DFT results

According to HSE06, Ti4Cu5Ag in Cmmm (remark: doubtful: the cell and its end members may not have kept one structure) has a mixing energy relative to Ti$_{2}$Cu$_{3}$ and Ti$_{2}$Ag$_{3}$ in the I4/mmm structure of 35.16 meV per atom.
According to TASK, LaYNb2O8 in I-4 has a calculated energy band gap of 4.9 eV.
At the PET-OMat-S (machine-learned potential) level, Ba$_{5}$Ca(1 0 1) surface in P4/mmm (d$_{slab}$ = 13.7 Å) shows a surface formation energy of 0.3 J/m2.
At the HSE06 level, the (110) surface of SrAuBi in F-43m (5.0 Å film) shows a calculated energy band gap of 0.4 eV.
According to rev-vdW-DF2, AgBaPdZn(11$\bar{2}$0) surface in R3m (d$_{slab}$ = 6.7 Å) has a DOS near E$_{F}$ (about ±0.2 eV) of 0.384 states/eV per atom.
According to r²SCAN, HNSr(1 1 0) surface in Cmcm (d$_{slab}$ = 12.0 Å) has a surface formation energy of 0.6 J/m2.
At the HSE06 level, the point defect $\mathrm{In_{Mg}}$ (13-fold site) in Ag$_{4}$Mg$_{6}$Y in P$\bar{6}$m2 (1 out of 18) shows a ΔE$_{sub}$ of -0.1 eV.
According to HISS, the point defect $\mathrm{V_{As}}$ (q = 0) in AsCsNa$_{2}$ in Pmmn (supercell of 32 atoms) has a total magnetic moment per cell of 1 Bohr magnetons and a largest local magnetic moment (spin contribution) of 0.049 Bohr magnetons.